{"formula": "Sc3Zr3FeSb2", "sg": "P-62m, no. 189", "xc": "r2SCAN", "ε2^inter(0.5 eV)": 55, "ε2^inter(0.75 eV)": 43, "ε2^inter(1 eV)": 30, "ε2^inter(1.25 eV)": 25, "ε2^inter(1.5 eV)": 21, "ε2^inter(2 eV)": 17}
{"formula": "Mo6Cr7", "sg": "R-3m, no. 166", "xc": "r2SCAN", "ε2^inter(0.5 eV)": 124, "ε2^inter(0.75 eV)": 82, "ε2^inter(1 eV)": 56, "ε2^inter(1.25 eV)": 45, "ε2^inter(1.5 eV)": 41, "ε2^inter(2 eV)": 35}